Formula & System & Theory & Remark & Result \\
\hline
Cl-covered Si(001)-2×1 & reaction SiCl2(g) + Cl* → SiCl3* (insertion in a surface bond) at a surface Si atom, 2.36 nm² cell & ωB97M-V//r²SCAN+rVV10 & not checked against measurements & activation barrier (from the adsorbed state) 0.53 eV; transition-state energy (relative to the separated reactants) 0.21 eV; reverse barrier 1.72 eV; overall barrier (largest rise from any state to a later one) 0.53 eV \\
hydroxylated α-cristobalite SiO₂(101) with 4.9 single silanols per nm² & etch step (*O)2(*S)SiF + HF(g) + HF(g) → (*O)(*S)SiF2 + *OH + HF(g) (HF breaking the Si-O back bond, with a second HF as the proton's relay; S in place of one of the site's O neighbours), in-plane supercell area: 1.63 nm2 & ωB97M-V//r²SCAN+rVV10 & r2SCAN+rVV10 missed its lab check on barriers; a higher saddle may lie on the way & activation barrier (from the adsorbed state) 1.73 eV; transition-state energy (relative to the separated reactants) 0.54 eV; reverse barrier (from the adsorbed products) 0.96 eV \\